Simulation summary

At the HSE06-D3//r2SCAN+rVV10 level, TiCl4 on the hydrogen-terminated diamond (111) surface (one H per top-layer C atom) (molecularly adsorbed at 1.14 per nm²) (remark: not checked against measurements; the gap nearly closes, so it's sensitive to the cell and method) shows an adsorption energy (negative if bound) of -0.47 eV.
At the RPBE-D3//r2SCAN+rVV10 level, a freestanding MoS2 monolayer with adsorbed OH (molecularly adsorbed at 0.72 per nm²) (remark: not checked against measurements) shows an adsorption energy (negative if bound) of -0.53 eV.